Computed values

According to HSE06, ZnNi₄Sc₅ in P4/mmm has a density of electronic states g(E) within roughly 0.2 eV on either side of the Fermi level of 0.534 states/eV per atom.
At the PBEsol level, TaRb₂F₂Br₄(110) surface in C2/m (11.9 Å thick layer) shows a density of electronic states g(E) within roughly 0.2 eV on either side of the Fermi level of 0.500 states/eV per atom.
According to r²SCAN, SmRh in Pm-3m has a density of electronic states g(E) within roughly 0.2 eV on either side of the Fermi level of 3.680 states/eV per atom, an average Fermi velocity of 0.977 10⁵ m/s, an electron spin polarization in an energy window around EF of 82.18 % and a maximum site-projected spin moment of 5.237 μ_B.
At the HSE06 level, the (010) surface of BaPdIn in C2/m (9.5 Å film) shows a density of electronic states g(E) within roughly 0.2 eV on either side of the Fermi level of 0.583 states/eV per atom.
According to r2SCAN+SOC, TiLaSb₂(101) surface in P4/nmm (11.9 Å thick layer) has a density of electronic states g(E) within roughly 0.2 eV on either side of the Fermi level of 0.938 states/eV per atom.
At the r²SCAN level, the (11-20) surface of BaSrZnAl in R3m (6.7 Å film) shows a density of electronic states g(E) within roughly 0.2 eV on either side of the Fermi level of 1.098 states/eV per atom.
At the r²SCAN level, the (11-20) surface of Zr2Pd3NiAl2 in P3m1 (10.5 Å film) shows a density of electronic states g(E) within roughly 0.2 eV on either side of the Fermi level of 0.609 states/eV per atom.
According to HSE06, the (0001) surface of Co3Sn4 in R-3m (8.8 Å film) has a density of electronic states g(E) within roughly 0.2 eV on either side of the Fermi level of 0.374 states/eV per atom.
At the r2SCAN+SOC level, BiZrY(100) surface in I4/mmm (8.5 Å thick layer) shows a density of electronic states g(E) within roughly 0.2 eV on either side of the Fermi level of 1.313 states/eV per atom.
According to HSEsol, SnZn₅Sc₆(010) surface in Cmmm (14.2 Å thick layer) has a density of electronic states g(E) within roughly 0.2 eV on either side of the Fermi level of 0.766 states/eV per atom.
According to r2SCAN+SOC, CaSrBa₂ in F4̄3m has a density of electronic states g(E) within roughly 0.2 eV on either side of the Fermi level of 1.375 states/eV per atom.
According to LDA, a (110) thin film of Ir₂Sc₃Mg (thickness t ≈ 9 Å (ordered-cell indices), Pt substitution at the outermost Ir sites) (remark: doubtful) has a density of electronic states g(E) within roughly 0.2 eV on either side of the Fermi level of 0.705 states/eV per atom.
According to r2SCAN+rVV10, Zn₆NiIrBa₂ in R3̄m has a density of electronic states g(E) within roughly 0.2 eV on either side of the Fermi level of 0.298 states/eV per atom.
According to HSEsol, NiMgSi(110) surface in Pnma (10.1 Å thick layer) has a density of electronic states g(E) within roughly 0.2 eV on either side of the Fermi level of 0.346 states/eV per atom.
According to LDA+SOC, the (001) surface of Rb in I4/mmm (5.3 Å film) (remark: doubtful) has a density of electronic states g(E) within roughly 0.2 eV on either side of the Fermi level of 1.360 states/eV per atom.
At the r²SCAN level, PuCaO₄(112̄0) surface in R3̄m (5.8 Å thick layer) (remark: doubtful) shows a density of electronic states g(E) within roughly 0.2 eV on either side of the Fermi level of 0.339 states/eV per atom and an electron spin polarization in an energy window around EF of 100 %.
According to r2SCAN+SOC, ZnPd₄Ti₄(001) surface in I4/mmm (5.7 Å thick layer) has a density of electronic states g(E) within roughly 0.2 eV on either side of the Fermi level of 1.068 states/eV per atom.
At the HSE06 level, alpha-cobalt metal(0001) surface in P6₃/mmc (6.0 Å thick layer) (remark: doubtful: the cells may be in different spin or electronic states, so their differences needn't come from the stated change) shows a density of electronic states g(E) within roughly 0.2 eV on either side of the Fermi level of 0.370 states/eV per atom, an electron spin polarization in an energy window around EF of -41.06 % and a maximum site-projected spin moment of 2.036 μ_B.
According to HSE06, ZnIr₂Cr(110) surface in P4/mmm (7.7 Å thick layer) has a density of electronic states g(E) within roughly 0.2 eV on either side of the Fermi level of 0.481 states/eV per atom.
According to r2SCAN+D3(BJ), Pt₃Sb₂(110) surface in Ibam (11.1 Å thick layer) has a density of electronic states g(E) within roughly 0.2 eV on either side of the Fermi level of 0.415 states/eV per atom.
At the HSE06 level, Mn₂NbHf(110) surface in Fm3̄m (8.7 Å thick layer) shows a density of electronic states g(E) within roughly 0.2 eV on either side of the Fermi level of 0.735 states/eV per atom, an electron spin polarization in an energy window around EF of -42.41 % and a maximum site-projected spin moment of 3.495 μ_B.
At the HSE06 level, Cu₃Ag₂Co(101̄0) surface in P3̄m1 (4.6 Å thick layer) (remark: doubtful: the cells may be in different spin or electronic states, so their differences needn't come from the stated change) shows a density of electronic states g(E) within roughly 0.2 eV on either side of the Fermi level of 0.237 states/eV per atom, an electron spin polarization in an energy window around EF of 3.35 % and a maximum site-projected spin moment of 2.037 μ_B.
At the r2SCAN+rVV10 level, the (010) surface of Ru2Co2NiAl5 in Amm2 (8.1 Å film) shows a density of electronic states g(E) within roughly 0.2 eV on either side of the Fermi level of 0.471 states/eV per atom, an electron spin polarization in an energy window around EF of 14.36 % and a maximum site-projected spin moment of 1.426 μ_B.
According to r2SCAN+rVV10, NiScC₂(100) surface in P4/nmm (10.0 Å thick layer) has a density of electronic states g(E) within roughly 0.2 eV on either side of the Fermi level of 0.456 states/eV per atom.
According to r2SCAN+D3(BJ)-ATM, Al₅Ru₆P(001) surface in Immm (18.8 Å thick layer) has a density of electronic states g(E) within roughly 0.2 eV on either side of the Fermi level of 0.700 states/eV per atom.
According to PBEsol, Zr3SiO in Cmcm has a density of electronic states g(E) within roughly 0.2 eV on either side of the Fermi level of 0.384 states/eV per atom.
According to PBEsol, Zn₆AgPd₂(101̄0) surface in P6̄2m (6.4 Å thick layer) has a density of electronic states g(E) within roughly 0.2 eV on either side of the Fermi level of 0.393 states/eV per atom.
According to PBEsol, Pd₈Fe₂Sb(110) surface in C2/m (7.6 Å thick layer) has a density of electronic states g(E) within roughly 0.2 eV on either side of the Fermi level of 0.748 states/eV per atom, an electron spin polarization in an energy window around EF of -46.39 % and a maximum site-projected spin moment of 3.229 μ_B.
According to r²SCAN, CuPt₅(010) surface in Cmmm (5.8 Å thick layer) has a density of electronic states g(E) within roughly 0.2 eV on either side of the Fermi level of 1.232 states/eV per atom.
At the PBEsol level, AlWNbTi(110) surface in P4mm (4.6 Å thick layer) shows a density of electronic states g(E) within roughly 0.2 eV on either side of the Fermi level of 1.227 states/eV per atom.
At the HSEsol+SOC level, In₂PdIrBa(100) surface in P4/nmm (9.3 Å thick layer) shows a density of electronic states g(E) within roughly 0.2 eV on either side of the Fermi level of 0.455 states/eV per atom.
At the r²SCAN level, ZnPdNbTi in P4mm shows a density of electronic states g(E) within roughly 0.2 eV on either side of the Fermi level of 0.769 states/eV per atom and an average Fermi velocity of 2.557 10⁵ m/s.